Computed values

BaMg2AgSi (I4mm), (100) surface, 9.1 Å film
functional: DFT-HSE06
remark: doubtful: it includes the strain energy of another functional's geometry
surface energy: 0.80 J/m²

CaPtIn5 (P4/mmm), Ge substituting for In (11-fold site), 1 in 20
functional: DFT-HSE06
density of states within about 0.4 eV of the Fermi level: 0.316 states/eV per atom

LaScAl2 (#123), (110) face, 10.0-Å-thick slab
functional: DFT-HSE06
remark: doubtful: it includes the strain energy of another functional's geometry
surface energy: 1.04 J/m²

Cs2GeCl4Br2 (#139)
functional: DFT-HSE06
energy of formation: -1.42 eV per atom

CoCuIn2 (#191), neutral copper on the indium site (next to 6 Co), supercell size: 36 atoms
functional: DFT-PBEsol
remark: doubtful
net spin moment of the cell: 11.02 μB

La3PdSn3Ge2 (#157), neutral palladium on the germanium site, 27-atom supercell, referenced to the pure elements
functional: DFT-HSE06
remark: doubtful: it includes the strain energy of another functional's geometry
defect formation energy: -1.01 eV

Hf2NbZr3GeSi2 (#38)
functional: PET-MAD-S 1.6 (machine-learned potential)
energy of formation: -0.61 eV per atom

K2FeRuS6 (#160)
functional: r²SCAN-L
calculated band gap: 0.00 eV

Pb3Sn3SeTe5 (#10), (110) face, 7.7-Å-thick slab
functional: DFT-r2SCAN
ionization potential: 4.90 eV

TaNb5Ru6 (#71), (001) face, 12.6-Å-thick slab
functional: DFT-HSE06
work function: 4.45 eV

Y5S7 (#12), selenium on the sulfur site (site 2 of 4), 1-in-21 replacement
functional: DFT-HSE06
density of states within about 0.4 eV of the Fermi level: 0.122 states/eV per atom

WMo3Se7Te (Pm)
functional: HSE06+D3(BJ)
calculated widest gap near the Fermi level: 1.280 eV
calculated gap between filled and empty levels: 1.280 eV